DFT results

Crystal & Space group & Case & Theory & Remark & Defect formation energy [eV] \\
\hline
Bi2AuY & #123 & neutral bismuth vacancy defect, 32-atom cell, chemical potentials of the pure elements & vdW-DF-cx & doubtful: it includes the strain energy of another functional's geometry & 1.0 \\
ScSr2O3F & #129 & neutral strontium vacancy defect (5-fold site), 28-atom cell, chemical potentials of the pure elements & HSE06 & doubtful: it includes the strain energy of another functional's geometry & 9.6 \\
Cd3LiCsO4 & #8 & neutral oxygen vacancy defect (site 3 of 4), 27-atom cell, chemical potentials of the pure elements & r²SCAN & - & 3.3 \\
GaCu4P10 & #160 & neutral copper vacancy defect (4-fold site), 30-atom cell, chemical potentials of the pure elements & PBEsol & - & 1.9 \\
Cd2KCsP2 & #164 & neutral cesium antisite on the potassium site, 24-atom cell, chemical potentials of the pure elements & PBEsol & - & 0.2 \\
PtLa3Si3 & #2 & neutral krypton interstitial defect, 28-atom cell, chemical potentials of the pure elements & HSE06 & doubtful: it includes the strain energy of another functional's geometry & 5.1 \\
Al3In2P2As3 & #8 & neutral aluminum antisite on the phosphorus site (next to 4 Al), 30-atom cell, chemical potentials of the pure elements & PET-OMat-S (machine-learned potential) & - & 3.5 \\
ZnRuSrP & #129 & neutral ruthenium vacancy defect, 32-atom cell, chemical potentials of the pure elements & PBEsol & - & 2.0 \\
Zr3Hf5C8 & #156 & neutral zirconium vacancy defect (site 2 of 3), 48-atom cell, chemical potentials of the pure elements & MACE-MPA-0 (machine-learned potential) & - & 7.3 \\
In3Al3P5As & Pmm2 & neutral As-on-P antisite (site 4 of 5), 24-atom cell, from the pure elements & rMS-RPBEl & - & 0.1 \\
Y4SiSbTe2 & #10 & neutral silicon self-interstitial, 32-atom cell, chemical potentials of the pure elements & r²SCAN & - & 2.3 \\
Ga7P3Sb4 & #8 & neutral phosphorus antisite on the gallium site (site 4 of 7), 42-atom cell, chemical potentials of the pure elements & HSE06 & doubtful: it includes the strain energy of another functional's geometry & 2.3 \\
GaAg3Ba4 & #25 & neutral barium vacancy defect (next to 3 Ag and 4 Ga), 32-atom cell, chemical potentials of the pure elements & SevenNet-0 (machine-learned potential) & - & 1.7 \\
Sn5SiGe6 & P1 & neutral Ge-on-Sn antisite (next to 1 Ge, 2 Si and 1 Sn), 24-atom cell, from the pure elements & r²SCAN & doubtful: it includes the strain energy of another functional's geometry & 0.0 \\
Rb3KAg2P2 & Pm & neutral K vacancy, 32-atom cell, from the pure elements & r²SCAN & - & 1.4 \\
GaBa6Sb2 & #157 & neutral hydrogen interstitial defect, 27-atom cell, chemical potentials of the pure elements & PET-OMat-S (machine-learned potential) & - & -0.6 \\
W3MoSi2C6 & P3m1 & neutral W vacancy (site 2 of 3), 48-atom cell, from the pure elements & HSE06 & doubtful: it includes the strain energy of another functional's geometry & 2.1 \\
AlGaN2 & #129 & neutral aluminum antisite on the gallium site, 32-atom cell, chemical potentials of the pure elements & r2SCAN+D3(BJ)-ATM & - & -2.5 \\
NaSrAs & F-43m & neutral Li interstitial, 24-atom cell, from the pure elements & r²SCAN & - & 1.0 \\
AlAg14Mg & #38 & neutral silver vacancy defect (site 2 of 7), 32-atom cell, chemical potentials of the pure elements & PBEsol & - & 1.0 \\
AlPt2ScCa & #119 & neutral calcium antisite on the scandium site, 45-atom cell, chemical potentials of the pure elements & vdW-DF-cx & doubtful: it includes the strain energy of another functional's geometry & 1.2 \\
In2TeSe & #166 & neutral tellurium vacancy defect, 28-atom cell, chemical potentials of the pure elements & rVV10 & doubtful: it includes the strain energy of another functional's geometry & 0.7 \\
Pb5Sn3Te8 & Cmmm & neutral Te vacancy (site 1 of 5), 32-atom cell, from the pure elements & PBEsol & - & 2.0 \\
Ti3Sc & #194 & neutral scandium vacancy defect, 24-atom supercell, Ti-rich conditions & HSE06 & doubtful: it includes the strain energy of another functional's geometry & 3.6 \\
Al4Ga3As7 & #44 & neutral aluminum vacancy defect (site 2 of 2), 28-atom cell, chemical potentials of the pure elements & r²SCAN & - & 4.3 \\
In7Ag4Au & #38 & neutral silver vacancy defect, 24-atom cell, chemical potentials of the pure elements & r²SCAN & - & 0.4 \\
MoSiC2 & #160 & neutral silicon self-interstitial, 28-atom cell, chemical potentials of the pure elements & LDA & doubtful: it includes the strain energy of another functional's geometry & 0.3 \\
Sn4Hf3Cu4 & #121 & neutral hafnium vacancy defect (site 2 of 2), 33-atom cell, chemical potentials of the pure elements & LDA & doubtful: it includes the strain energy of another functional's geometry & 3.1 \\
Al2Ga2In3Sb7 & #8 & neutral antimony vacancy defect (site 5 of 7), 42-atom cell, chemical potentials of the pure elements & r²SCAN & doubtful & 2.5 \\
CuTi3 & #223 & neutral boron interstitial defect, 32-atom supercell, Ti-rich conditions & PET-OMAD-S (machine-learned potential) & - & 0.6 \\
Mg4BaGeSi2 & #123 & neutral magnesium antisite on the germanium site, 32-atom cell, chemical potentials of the pure elements & r²SCAN & - & 2.6 \\
B2 PdCa & - & neutral oxygen interstitial defect, 32-atom supercell, Ca-rich conditions & r2SCAN+rVV10 & - & -4.0 \\